With r2SCAN meta-GGA, we obtain for Si-doped GaAlAs2 (P-4m2, 3.12% of Al sites substituted, 3.4×10²⁰ cm⁻³) (ordered alloy phase, neutral dopant superlattice, r2SCAN cell parameters of the undoped host, -42m symmetry at the dopant) (remark: not checked against measurements) a mean nearest-neighbor distance of Si of 2.398 Å, a displacement of Si from the lattice site of 0.00 Å and a mean nearest-neighbor distance of the replaced atom in the undoped host of 2.454 Å.